According to r2SCAN-D4//ωB97X-D3(BJ), the gas-phase dissociative electron attachment e⁻ + GeMe3(OiPr) → GeMe2(OiPr) + CH3⁻ (remark: not checked against measurements) has a 0 K thermochemical threshold energy of 3.24 eV. At the r2SCAN+rVV10 level, the band of the O-H stretch of hydrogen-bonded OH bonded to two Al and Hf (2 modes per cell) at the reacting site after the step O-H* + HfCl4 → O-HfCl3* + HCl on hydroxylated α-Al2O3(0001), with 15.3 bridging OH per nm² (1.4 nm² cell) (remark: not checked against measurements; the product may have lower forms) shows an integrated IR absorption intensity per cell, polarised along the surface normal of 8.9 km/mol. At the rev-vdW-DF2 level, PF adsorbed on Si-terminated NiSi2(111) shows a shortest P-Ni distance (adsorbate P, surface Ni) of 2.35 angstrom, a shortest P-Si distance (adsorbate P, surface Si) of 2.38 angstrom and a r(F–P) within the adsorbate of 1.63 angstrom. At the r2SCAN+rVV10 level, one Ar atom in borophosphosilicate glass (Si28B6P4O75, B:P:Si = 3:2:14) (at one cell's bottleneck, in a ring of 5 Si, 1 B, 1 P and 7 O atoms, centred 2.04 Å from the nearest atom of the undisturbed glass, closest contact Ar to O 2.60 Å, at the transition state) (remark: the glass is a bond-switching model) shows a harmonic vibrational frequency of the guest's highest mode with the glass atoms frozen of 250 1/cm and a 2nd highest guest harmonic frequency in the frozen-host approximation of 180 1/cm.